Within HSE12, a (1 1 0)-oriented tetragonal Pb$_2$SeTe surface (P4/nmm) (d$_{slab}$ = 9.4 Å) is found to have an electron affinity of 3.5 eV.
Within GGA-PBEsol, the (0 0 1) facet of monoclinic Cs$_2$PuO$_2$Cl$_4$ (cesium plutonyl chloride) (C2/m) (d$_{slab}$ = 17.7 Å) is found to have an electron affinity of 5.4 eV.
Within r²SCAN, a (10$\bar{1}$0)-oriented trigonal Sn$_2$CaTe$_3$ surface (P$\bar{3}$m1) (d$_{slab}$ = 11.6 Å) is found to have an electron affinity of 4.1 eV.
Within rSCAN, a (11$\bar{2}$0)-oriented rhombohedral MgCa$_4$Te$_5$ surface (R$\bar{3}$m) (d$_{slab}$ = 8.8 Å) is found to have an electron affinity of 2.7 eV.